compound	case	functional	remark	result
gaseous Co(CO)(NO)(PMe3)	name: carbonyl(nitrosyl)(trimethylphosphine)cobalt	ωB97M-V//ωB97X-D3(BJ)	spin-contaminated	Co 3d character of the orbital vacated on vertical ionization 86 %; √⟨r²⟩ of the orbital emptied upon vertical ionization 1.1 Å
gaseous Co(CO)2(NO)(SMe2)	name: dicarbonyl(dimethyl sulfide)(nitrosyl)cobalt	ωB97M-V//ωB97X-D3(BJ)	spin-contaminated	Co 3d character of the orbital vacated on vertical ionization 44 %; N 2p character of the orbital vacated on vertical ionization 21 %; O 2p character of the orbital vacated on vertical ionization 20 %; C 2p character of the orbital vacated on vertical ionization 9 %; √⟨r²⟩ of the orbital emptied upon vertical ionization 1.7 Å